First-principles data

According to HSE06-D3(BJ)//r²SCAN+rVV10, the reaction O-H* + O-WF5* → (O)2WF4* + HF (later ligand exchange; following O-H* + WF6 → O-WF5* + HF; the grafted W is bonded to one O and one OH of the surface) on amorphous InGaZnO4 with 6.9 OH per nm² (1.16 nm² cell) (remark: not checked against measurements; one patch of a glass that a learned potential made) has a ΔE_rxn (separated products) of 0.21 eV, a reaction energy to the adsorbed products, before desorption of 0.04 eV and a product desorption energy of 0.18 eV.

At the a collision-limit estimate on ωB97M(2)//PBE0-D3(BJ) level, the gas-phase reaction Mo(iBu)Cl5 → MoCl5 + iBu (remark: not checked against measurements) shows a maximum possible log10 k∞ at 200 °C, k∞ in s⁻¹ of 11.3 and a maximum possible log10 k∞ at 300 °C, k∞ in s⁻¹ of 12.9.

According to PBEsol ΔSCF on r²SCAN+rVV10 geometries, a surface Ge atom (bonded to 3 Ge, and to Cl of the adsorbate; 0.5 Å below the adsorbate-free surface's top heavy atom) beside reacted SiCl4 (split into Cl3Si (on Ge) and Cl (on Ge)) on bare Ge(100) slab with p(2×2) dimer buckling (areal coverage of 0.78 per square nanometer) (remark: its lab check passed, but had no case like this; a 3p hole stands in for the 3d one; other products may be lower) has a BE(Ge 3d5/2) relative to E_vac of the surface prior to adsorption (single-line experimental calibration) of 34.26 eV and a Ge 3d5/2 binding energy shift relative to the substrate peak of 0.44 eV.

At the r²SCAN+rVV10 level, a free-standing (100) film of 5 cation layers cut from non-polar orthorhombic (Pbcn) ZrO2 (indexed on a 5.0 × 5.6 × 5.2 Å cell, bare) (remark: not checked against measurements; the Pbcn crystal isn't quite a minimum; it may have no barrier to the lower form; only metastable) shows a bond length averaged over cation layer 1 as counted from each of the two surfaces of 2.061 Å, a bond length averaged over cation layer 2 as counted from each of the two surfaces of 2.141 Å and a bond length averaged over cation layer 3 as counted from each of the two surfaces of 2.104 Å.

At the r²SCAN level, an O vacancy holding one H (charge +1) in amorphous indium zinc oxide with an atomic In:Zn ratio of 5:1 (remark: not checked against measurements; a learned potential made the glass; without the cell's charged background, about 0.2 eV higher per unit of positive charge; with the core hole its sign may differ) shows a mean of 6 per-site averages of the initial-state O 1s XPS binding energy shift for oxygen within 4 Å of the defect, with respect to the same atoms in its absence of 0.12 eV, a minimum over 6 defect sites of the mean initial-state O 1s core-level binding-energy shift of O atoms within 4 Å of the defect, relative to the same atoms without the defect of 0.03 eV and an initial-state ΔEB(O 1s) (mean for the defect's O neighbors within 4 Å, referenced to the same atoms in the defect-free cell, highest of 6 sites) of 0.19 eV.

At the rev-vdW-DF2 level, AlF on W(110) shows a minimum bond length from adsorbed-species aluminum to surface tungsten of 2.63 Å and an adsorbate Al–F bond length of 1.66 Å.

At the r²SCAN+rVV10 level, monoclinic (P21/c) Hf0.5Zr0.5O2 with S on 3.12% of the anion sites (stress-free, Hf₁₆Zr₁₆O₆₂S₂ SQS supercell, one configuration) shows an average dynamical charge of Hf, Born (transverse) of 5.24 e, an average dynamical charge of Zr, Born (transverse) of 5.24 e, an average dynamical charge of O, Born (transverse) of -2.64 e and an average dynamical charge of S, Born (transverse) of -1.96 e.

At the r²SCAN on r²SCAN+rVV10 geometries level, an unsupported 6-cation-layer HfO₂ (110) slab cleaved from the tetragonal P42/nmc phase (each surface loses 1 O per 26 Å² cell and gains 2 Cl per O lost, hkl referred to a 3.6 × 3.6 × 5.2 Å cell) (remark: not checked against measurements; the film left that phase as it relaxed, and what it became depends on the search; the bare film was held to its symmetry) shows a ΔE per O → 2 Cl exchange vs. the bare slab (HCl in, H₂O out, negative if favorable) of -2.028 eV.

According to ωB97M-V without VV10//ωB97X-D3(BJ), gaseous Ir(SiH3)(CO)3 (name: tricarbonyl(silyl)iridium) has a total dipole moment of 1.55 D.

At the transition-state theory on ωB97M-V//r²SCAN+rVV10 level, the reaction O-H* + Hf(MeCp)2Me(OMe) → O-Hf(MeCp)2(OMe)* + CH4 (Hf(MeCp)2Me(OMe) = methoxo(methyl)bis(methylcyclopentadienyl)hafnium) on amorphous TiO2 with 4.1 OH per nm² (1.46 nm² cell, gas at 10 Pa) (remark: r2SCAN+rVV10 missed its lab check on sticking probabilities; one patch of a glass that a learned potential made) shows a log10 of the forward rate constant from the adsorbed state (s⁻¹) at 250 °C of 8.3.

At the r²SCAN+rVV10 level, single Nb atom on defective monolayer h-BN (free-standing, single N vacancy) (adatom site after deposition from below) shows a Bader charge of Nb of 0.60 e, a Hirshfeld atomic spin moment, Nb of 1.51 μB, a total spin magnetic moment of 2 μB and a nearest-neighbor Nb–B distance of 2.19 Å.

According to r²SCAN + a wind-force scattering model, the vacancy-mediated jump of one Mg solute atom into an adjacent vacant Ru site in Ru [P6₃/mmc, no. 194] (d = 2.7 Å, Δ(x, y, z) = (1, 1, 0) in fractional coordinates) (remark: this method missed its lab check; its sign is often wrong in transition metals) has an electron-wind parameter K = ρZ_wind for I ∥ jump vector, counted negative when the wind drives the atom along the electron flow of 35 micro-ohm cm.

At the HISS level, near-interfacial V_O in an amorphous Al₂O₃/InGa₃Zn₂O₈ bilayer, both layers amorphous (4.9 Å into the amorphous InGa3Zn2O8 from interface 1, total charge 0, reaction: the O vacancy + H2 → 2 H on its cations) (remark: one path at one site in one model; not checked against measurements) shows an Ea (forward) of 0.82 eV, a reverse activation energy of 1.28 eV and a ΔE_rxn of -0.46 eV.

At the harmonic transition-state theory on r²SCAN+rVV10//rev-vdW-DF2 level, *MoOI₂ → *MoI₂ + *O over Mo(321) (remark: the same calculation in rev-vdW-DF2 missed its lab check on barriers; the barrier may be far too high, as the path may not begin at the reactant's lowest pose) shows a log10 of the site-normalized backward rate constant in s⁻¹ at unit coverages, 300 °C of 4.3.

At the RPBE//r²SCAN+rVV10 level, the etch step *AlBr + *Br → AlBr2(g) (the Al is an adatom, and takes Br from the terrace) on NiAl(110) with 1.1 Br per nm² on its terrace (0.92 nm² cell) (remark: not checked against measurements; a higher saddle may lie on the way) shows a ΔE‡ of 0.06 eV and a transition-state energy relative to the adsorbed products of 0.39 eV.

At the r²SCAN+rVV10 on rescaled rev-vdW-DF2 geometries level, In in place of one Co atom 4.1 Å below the Al/Co-terminated CoAl(110) surface (remark: the same calculation in rev-vdW-DF2 missed its lab check on pure metals; the slab may have a lower magnetic state) shows an E_sub (In from InH₃(g) − 3/2 H₂(g), Co to FM bulk Co) of 1.69 eV.